* calcium palladium indium silicide Ca2Pd4InSi3 (space group P-4m2, no. 115): DFT (r2SCAN) ε″ (interband, 0.5 eV) 69, ε″ (interband, 0.75 eV) 60, ε″ (interband, 1 eV) 33, ε″ (interband, 1.25 eV) 23, ε″ (interband, 1.5 eV) 17, ε″ (interband, 2 eV) 13
* NaB3S5 (space group P1, no. 1): DFT (r2SCAN) Bader volume averaged over Na sites 10.8 Å^3, Bader volume averaged over B sites 4.2 Å^3, Bader volume averaged over S sites 30.1 Å^3
* Cu3(SeO3)2I2 (space group C2/m): r2SCAN+U+rVV10 cell volume per atom 18.6 Å3/atom
* ScMo2 intermetallic (space group P6_3/mmc, no. 194): DFT (r2SCAN) Sc-3d N(E_F) per eV per Sc atom 0.91, Mo-4d N(E_F) per eV per Mo atom 0.91